DFT results

Crystal & Space group & Theory & Remark & Result \\
\hline
Zr2Cu3 & P4/nmm & DFT (r2SCAN) & - & computed band gap 0.00 eV \\
RbAu2In2 & C2/m & DFT (r2SCAN) & - & resistivity times mean free path along worst axis 28.4 ×10⁻¹⁶ Ω m² \\
TmBe13 & Fm-3c & DFT (r2SCAN) & - & colour CIELAB (L*) 75; colour CIELAB (a*) -1; colour CIELAB (b*) 4; colour CIELAB (C*) 4 \\
Li3Pm2TmSe6 & C2/m & hybrid DFT (HSE06) & 4f levels left out & computed least direct gap 2.80 eV \\
Ir4PdB4 & P-1 & DFT (r2SCAN) & - & plasma frequency 3.17 eV; rms Fermi velocity 3.79 ×10⁵ m/s; resistivity times mean free path 20.6 ×10⁻¹⁶ Ω m²; lowest plasma frequency 2.58 eV; highest plasma frequency 3.61 eV; resistivity times mean free path along best axis 16.3 ×10⁻¹⁶ Ω m² \\
LaPd4Ge & Cmmm & DFT (r2SCAN) & - & nearest neighbours (Pd–Ge) 2.59 Å; nearest neighbours (La–Pd) 2.95 Å \\
Au4Sn & C2/m & DFT (r2SCAN) & - & mean Bader basin volume (Au) 19.1 Å³; mean Bader basin volume (Sn) 17.1 Å³ \\
MgIn3Ga3 & R-3 & DFT (r2SCAN) & - & interband ε2 (3 eV) 5.3; interband ε2 (5 eV) 1.1 \\